We ran r2SCAN meta-GGA on an ordered substitutional alloy with Mg occupying 1/8 of the Ga sites in gallium monoarsenide (GaAs) [F4̄3m, No. 216] (neutral Ga₇MgAs₈ supercell, space group F4̄3m) (remark: good to about 1 Å³) and found that its misfit volume per Mg solute atom with respect to the pure host is 7.2 Å3.